Calculated properties

Formula, Symmetry, System, Theory, Result
tetragonal NbRu2Pt, No. 123, sheared by +2.25% between the [100] and [001] axes, r2SCAN, mean distance to the closest neighbouring atom 2.714 Å; shortest Ru nearest-neighbour distance 2.714 Å; longest Ru bond length in the first coordination shell 2.776 Å
tetragonal BaCo2Sn2, No. 139, keeping the BaIr2Sn2 lattice, r2SCAN, "mean distance to the closest neighbouring atom 2.777 Å; ⟨dNN⟩ (Co site, 4-fold coordination) 2.568 Å"
trigonal ZrTaSeTe3, No. 156, "biaxially strained by +1% in the (0001) plane, cell otherwise fixed", r2SCAN+D3(BJ), mean distance to the closest neighbouring atom 2.781 Å; shortest Zr nearest-neighbour distance 2.677 Å; longest Zr bond length in the first coordination shell 2.898 Å
Ba2ReH7, Cm, "+1.6% biaxial strain in the (001) plane, other dimensions held", r2SCAN, mean distance to the closest neighbouring atom 1.905 Å; shortest Re nearest-neighbour distance 1.691 Å; longest Re bond length in the first coordination shell 1.793 Å
PtIr2Cu3, P-6m2, "+2.25% biaxial strain in the (0001) plane, other dimensions held", r2SCAN, mean distance to the closest neighbouring atom 2.662 Å; shortest Pt nearest-neighbour distance 2.699 Å; longest Pt bond length in the first coordination shell 2.734 Å
tetragonal Zr2AgAl, No. 123, "uniaxial strain ∥ [110]: +1.5%, transverse dimensions constant", r2SCAN, mean distance to the closest neighbouring atom 2.977 Å; shortest Ag nearest-neighbour distance 3.020 Å; longest Ag bond length in the first coordination shell 3.088 Å
orthorhombic ScGa2N3, No. 44, keeping the ScIn2N3 lattice, r2SCAN, "mean distance to the closest neighbouring atom 2.100 Å; ⟨dNN⟩ (Ga site, 4-fold coordination) 2.113 Å"
CuScSn, P63mc, on the lattice of CuTiSn, r2SCAN, "mean distance to the closest neighbouring atom 2.636 Å; ⟨dNN⟩ (Sc site, 14-fold coordination) 2.967 Å"
rhombohedral In3BPSb3, No. 160, keeping the In3BAsSb3 lattice, r2SCAN, "mean distance to the closest neighbouring atom 2.555 Å; ⟨dNN⟩ (P site, 4-fold coordination) 2.614 Å"
orthorhombic RaCu2Cl6, No. 71, keeping the RaAg2Cl6 lattice, PBEsol, "mean distance to the closest neighbouring atom 2.395 Å; ⟨dNN⟩ (Cu site, 6-fold coordination) 2.551 Å"
orthorhombic MgAl, No. 65, keeping the MgZn lattice, r2SCAN, "mean distance to the closest neighbouring atom 2.776 Å; ⟨dNN⟩ (Al site, 11-fold coordination) 2.882 Å"
trigonal Ga3NAs2, No. 156, "biaxially strained by +2.4% in the (10-10) plane, cell otherwise fixed", r2SCAN, mean distance to the closest neighbouring atom 2.215 Å; shortest Ga nearest-neighbour distance 1.962 Å; longest Ga bond length in the first coordination shell 2.501 Å
MgZnSSe, P-4m2, "+3% biaxial strain in the (001) plane, other dimensions held", r2SCAN, mean distance to the closest neighbouring atom 2.474 Å; shortest Se nearest-neighbour distance 2.502 Å; longest Se bond length in the first coordination shell 2.595 Å
tetragonal Hf2Pt2TlSb, No. 122, keeping the Hf2Pt2AlSb lattice, r2SCAN, "mean distance to the closest neighbouring atom 2.695 Å; ⟨dNN⟩ (Tl site, 4-fold coordination) 2.764 Å"
hexagonal Zr2Te, No. 194, keeping the Zr2Se lattice, r2SCAN, "mean distance to the closest neighbouring atom 2.833 Å; ⟨dNN⟩ (Te site, 6-fold coordination) 2.833 Å"
Zn2SbTe, Amm2, on the lattice of Cu2SbTe, PBEsol, "mean distance to the closest neighbouring atom 2.590 Å; ⟨dNN⟩ (Zn site, 7-fold coordination) 2.711 Å"
orthorhombic NbTiC2, No. 59, keeping the ZrTiC2 lattice, r2SCAN, "mean distance to the closest neighbouring atom 2.249 Å; ⟨dNN⟩ (Nb site, 6-fold coordination) 2.277 Å"
orthorhombic HfSi, No. 63, keeping the TiSi lattice, r2SCAN, "mean distance to the closest neighbouring atom 2.444 Å; ⟨dNN⟩ (Hf site, 7-fold coordination) 2.633 Å"
scheelite-type BaWO4, I41/a, +1.2% shear strain between [110] and [001], HSE06, mean distance to the closest neighbouring atom 1.937 Å; shortest W nearest-neighbour distance 1.776 Å; longest W bond length in the first coordination shell 1.777 Å
HfSe3, P21/m, "+1.5% uniaxial strain along [010], other dimensions held", r2SCAN+D3(BJ), mean distance to the closest neighbouring atom 2.535 Å; shortest Hf nearest-neighbour distance 2.717 Å; longest Hf bond length in the first coordination shell 2.875 Å
2H-WS2, -, sheared by +4.5% between the [0001] and [1-100] axes, HSE06+D3, mean distance to the closest neighbouring atom 2.390 Å; shortest S nearest-neighbour distance 2.390 Å; longest S bond length in the first coordination shell 2.392 Å
tetragonal Mn3Co4Ge, No. 139, "biaxially strained by +1.6% in the (100) plane, cell otherwise fixed", r2SCAN, mean distance to the closest neighbouring atom 2.473 Å; shortest Co nearest-neighbour distance 2.467 Å; longest Co bond length in the first coordination shell 2.507 Å
LaScCu2O2Te2, P4mm, on the lattice of LuScCu2O2Te2, r2SCAN, "mean distance to the closest neighbouring atom 2.388 Å; ⟨dNN⟩ (La site, 4-fold coordination) 2.349 Å"
rhombohedral NiCrF6, No. 148, keeping the NiMoF6 lattice, HSE06, "mean distance to the closest neighbouring atom 1.852 Å; ⟨dNN⟩ (Cr site, 6-fold coordination) 1.826 Å"